Calculated properties

Crystal; Symmetry; System; Functional; Result
Ni2SnRe2TeO14; P3; -; r2SCAN+U+rVV10; "maximum local magnetic moment 1.72 μB; magnetization 0.00 T; ferromagnetic stabilization energy relative to the lowest competing magnetic order -2 meV per magnetic atom"
Li3U3Sb4; I-43d; -; r²SCAN; cell volume per atom 24.0 A^3/atom
NaLiSc2Te4; P3m1; -; r2SCAN+rVV10; formation energy from the elements -1.36 eV per atom
AsO2; Pna21; -; G0W0 from r2SCAN (with r2SCAN's spin-orbit coupling added); "theoretical lowest direct energy gap at the G0W0 level including spin–orbit interaction 4.19 eV; theoretical minimum direct gap minus fundamental gap from G0W0 with spin-orbit coupling 0.06 eV"
Ti2TaNbC4; P63mc; -; r²SCAN; "mass per unit volume 8.02 g/cc; energy above the convex hull of competing phases 93 meV/atom; atomisation energy per atom 7.56 eV per atom; density of states at the Fermi energy 0.34 per eV per atom"
Be2GaGeSiN5; C2221; -; r²SCAN; "modulus of elasticity in shear 153 GPa; Young's modulus E 372 GPa"
NaLi3MoO5; P-1; (001) surface; r2SCAN+U; surface energy γ 0.61 J m-2
BeAlCrO4; P4122; -; r²SCAN; "maximum local magnetic moment 2.33 μB; magnetization 0.00 T; ferromagnetic stabilization energy relative to the lowest competing magnetic order -124 meV per magnetic atom"
LuZn(PO4)(SO4); I-4m2; -; r²SCAN; magnetic moment per atom 0.00 Bohr magnetons per atom
Fe2Co; P-3m1; -; r²SCAN; "modulus of elasticity in shear 113 GPa; Young's modulus E 286 GPa"
LaZr2N3; P-3m1; (0001) surface; r²SCAN; surface energy γ 1.68 J m-2
SrZr4CN4; R-3m; -; r²SCAN; magnetic moment per atom 0.00 Bohr magnetons per atom